First-principles data

We ran harmonic transition-state theory on r²SCAN+rVV10//rev-vdW-DF2 on the reaction N2H4* → 2 NH2* on Ru(10-15) precovered with 1.2 dmpd per nm² (1.69 nm² cell, dmpd: 2,4-dimethylpentadienyl) (remark: the same calculation in rev-vdW-DF2 missed its lab check on clean surfaces' barriers) and found that its log10(k<sub>f</sub>/s⁻¹) at 200 °C is 9.4, its log10(k<sub>f</sub>/s⁻¹) at 300 °C is 10.1, its log10(k<sub>f</sub>/s⁻¹) at 400 °C is 10.7 and its log10 of the site-normalized backward rate constant in s⁻¹ at unit coverages, 300 °C is -13.8.

We ran DFT-r2SCAN on a suspended 0.45 nm diameter [110]-oriented nanowire of ScAl (Pm-3m) (4-atom Al<sub>2</sub>Sc<sub>2</sub> repeat unit, axial transport at 300 K) (remark: not checked against measurements; magnetic here, unlike the bulk, perhaps spuriously; functionals differ widely on its moments) and found that its G<sub>ball</sub> (ΔE<sub>F</sub> = -0.2 eV) is 0.183 G₀, its G<sub>ball</sub> (ΔE<sub>F</sub> = -0.1 eV) is 0.0043 G₀, its G<sub>ball</sub> (ΔE<sub>F</sub> = +0.1 eV) is 0.0023 G₀ and its G<sub>ball</sub> (ΔE<sub>F</sub> = +0.2 eV) is 0.103 G₀.